Simulation summary

Q: What does r2SCAN+rVV10 give for the reaction RuO4 → RuO3* + O* at a full inhibitor layer of methanethiol (bound by MeSH → CH3S* + ½ H2; 6.3 per nm²) on bare Ru(0001) surface (1.57 nm² supercell) (remark: an unconfirmed saddle; other bonds change too; the inhibitors move aside, over an unknown barrier)?
A: The shorter reacting Ru-O distance at the transition state is 1.95 Å and the max of the two reacting Ru-O distances at the TS is 2.34 Å.

Q: What does r2SCAN with HSE06 band edges give for Zr on Hf's site in HfSiO4 (I41/amd) (in the growth that favours it most, with chemical potentials relative to the elements of -9.29 eV for Zr and -9.45 eV for Hf) (remark: not checked against measurements)?
A: The ΔE_f(q = 0) with the Fermi energy at the VBM is 0.00 eV, the ΔE_f(q = -1) with the Fermi energy at the VBM is 6.51 eV and the midgap formation energy is 0.00 eV.

Task: estimate the r2SCAN with a full core hole result for an O atom (of a hydroxyl; neighbours Zn at 2.02 Å (which has 4 O), Ga at 2.14 Å (6 O), In at 2.28 Å (5 O); H at 0.972 Å; 0.97 Å from the defect) at interstitial H (charge +1; as a hydroxyl; nearest metals Zn at 2.4 Å, Zn at 2.5 Å, Ga at 2.6 Å, Zn at 2.7 Å and In at 2.7 Å) in amorphous oxide with a metal composition of In:Ga:Zn = 1:3:2 (remark: such values missed their lab check; a learned potential made the glass).
Answer: E_onset(with defect) − E_onset(without defect) for the same atom's O K-edge absorption 1.23 eV and O K-edge XAS centroid shift vs. the same atom in the defect-free structure 0.87 eV

Q: What does transition-state theory on HSE06-D3(BJ)//r2SCAN+rVV10 give for the reaction O-H* + MoCl5 → O-MoCl4* + HCl at a full inhibitor layer of trimethoxy(phenyl)silane (bound by SiPh(OMe)3 + H* → SiC8H11O2* + CH4O; 2.1 per nm²), less one molecule per cell, on amorphous SiO2 surface with an OH density of 4.1 nm⁻² (A = 1.45 nm², P = 10 Pa) (remark: not checked against measurements; one patch of a glass that a learned potential made; the reference layer relaxed to a lower form; the slab has a lower form; with estimated vibrations)?
A: The Arrhenius activation energy at 400 °C, relative to the adsorbed state is 1.31 eV, the log10 of the rate constant from the adsorbed state in s⁻¹ at 400 °C is 3.4, the base-10 logarithm of the reverse rate coefficient in s⁻¹ at 400 °C is 4.1, the −k_B d ln k_des/d(1/T) of the gaseous product at 400 °C is 0.25 eV, the log10(k_des/s⁻¹) of the gaseous product at 400 °C is 12.4 and the log10 of the fraction of impinging molecules that react at 400 °C is -4.3.

Q: What does PBEsol give for the band of the Ge-N stretch of NH2 bonded to Ge (mixed with the wag of NH2 bonded to Ge; the lower in wavenumber of 2 such; one mode per cell) at the reacting site after the step NH3(g) → NH2* + H* (at the two atoms of one dimer (bare Ge and bare Ge)) on Si(001)-2×1 with adsorbed H on all spectator sites (cell area 2.4 nm²) (remark: not checked against measurements; the product may have lower forms; rough, from few k-points)?
A: The total in-plane IR intensity per cell (both components added) is 54 km/mol.

Task: estimate the PBE0-D3(BJ)//ωB97X-D3(BJ) result for gaseous ZrCl2(OtBu)⁻ (singlet, anion of: (tert-butoxo)dichlorozirconium).
Answer: electronic energy of the triplet state with respect to the singlet state 0.09 eV

Task: estimate the r2SCAN result for H interstitial in amorphous Ga-Zn-O (Ga:Zn = 5:1) (simulation cell of 174 atoms, sample ID 3) (remark: a learned potential made the glass; not checked against measurements).
Answer: site-averaged energy over all O sites above the lowest-energy form found, q = +1 1.03 eV and SD of the energy over all O sites, q = +1 0.38 eV

Q: What does ωB97M-V//ωB97X-D3(BJ) give for the gas-phase oxidative addition Ir(acac) + HI → IrH(acac)I (acac: acetylacetonate) (remark: this method missed its lab check on transition metals' reaction enthalpies)?
A: The ΔH_r(T = 298 K) is -280.5 kJ/mol, the reaction Gibbs energy Δ_rG at 100 °C and 1 bar is -229.7 kJ/mol, the reaction Gibbs energy Δ_rG at 200 °C and 1 bar is -215.5 kJ/mol, the reaction Gibbs energy Δ_rG at 300 °C and 1 bar is -201.2 kJ/mol and the reaction Gibbs energy Δ_rG at 400 °C and 1 bar is -186.9 kJ/mol.

Task: estimate the transition-state theory on rev-vdW-DF2//r2SCAN+rVV10 result for the reaction EtOH → OEt* + H* (by O-H scission, opening one of the surface's Si-N bonds; EtOH = ethanol) on β-phase Si3N4(0001) covered by 6.0 OH and 6.0 NH per nm² (A = 1.50 nm², P = 10 Pa) (remark: this method missed its lab check on sticking probabilities; the product can fall back, so it assumes a further step that takes 1 s; the slab has a lower form; with estimated vibrations).
Answer: log10(r_net / s⁻¹) per site at 150 °C, competing reactions neglected -18.7, log10(r_net / s⁻¹) per site at 250 °C, competing reactions neglected -17.6, log10(r_net / s⁻¹) per site at 350 °C, competing reactions neglected -16.9 and log10(r_net / s⁻¹) per site at 450 °C, competing reactions neglected -16.4

Task: estimate the r2SCAN+rVV10 result for the reaction Ge-H* + HfCl4 → Ge-HfCl3* + HCl (ligand exchange on a hydrogen-ended surface) on H-saturated Ge(100)-(2×1) dimer surface, one H per dimer atom (1.28 nm² surface cell) (remark: not checked against measurements).
Answer: adsorption energy prior to reaction, negative for binding -0.56 eV, E_rxn (separated products vs. separated reactants) 1.15 eV, energy of the adsorbed products relative to the separated reactants, before desorption 0.72 eV and energy of desorption of the gaseous product 0.43 eV

Q: What does HSE06 on r2SCAN geometries give for the perfect 60° dislocation in cubic InAs (No. 216) (Burgers vector 1/2⟨110⟩, line along ⟨110⟩, glide plane (111), core structure: glide set, with a 5/7 ring and a single period, dipole array with cores 21 Å apart) (remark: not checked against measurements; the cell has little or no gap, so it may not be converged)?
A: The E/L (core + elastic), As/In core average is 0.747 eV/Å.

Q: What does PBE0-D3(BJ)//ωB97X-D3(BJ) give for the gas-phase ion-pair formation e⁻ + Ir(acac)(CO) → Ir(acac)⁻ + CO⁺ + e⁻ (acac: acetylacetonato) (remark: not checked against measurements; a ground state's spin is unsure)?
A: The thermochemical threshold E_th(0 K) is 16.57 eV.

Task: estimate the HSE06 on r2SCAN geometries result for an O atom (bonded to 1 In and 3 Ga; 3.99 Å from the defect) at interstitial H (charge -1; as H on metal; nearest metals Ga at 1.7 Å, In at 2.3 Å, Ga at 2.5 Å, Ga at 2.6 Å and Zn at 3.1 Å) in a-InGaZnO4 model prepared by cooling at 270 K/ps (remark: such values missed their lab check; a learned potential made the glass; usually not the lowest form at this charge).
Answer: ¹⁷O quadrupole coupling constant (C_Q) -1.35 MHz

Q: What does PBE0-D3(BJ)//ωB97X-D3(BJ) give for the gas-phase ion-pair formation e⁻ + Si(iPr)F3 → SiF3⁻ + iPr⁺ + e⁻ (remark: not checked against measurements)?
A: The thermochemical threshold E_th(0 K) is 8.90 eV.

Q: What does r2SCAN give for an In atom (bonded to 6 O; 3.36 Å from the defect) at interstitial H (charge -1; as H on metal; nearest metals In at 1.9 Å, In at 2.0 Å, In at 3.2 Å, In at 3.4 Å and In at 3.5 Å) in amorphous ternary oxide containing indium and gallium in a mole ratio of 3 to 1 (remark: not checked against measurements; a learned potential made the glass; usually not the lowest form at this charge; without the cell's charged background, about 0.2 eV higher per unit of positive charge; with the core hole its sign may differ)?
A: The In 1s binding energy shift in the initial-state approximation, relative to the In mean in the pristine film is -0.20 eV and the initial-state In 1s core-level binding energy shift relative to the same atom in the defect-free structure is -0.26 eV.

Task: estimate the HSE06 result for IrO2 (P42/mnm) (remark: not checked against measurements; this method has a lower state, which isn't used).
Answer: S_F, summed over both spins 25.2 Å⁻², average carrier speed at the Fermi level 4.57 ×10⁵ m/s and DOS at E_F 0.378 states/(eV atom)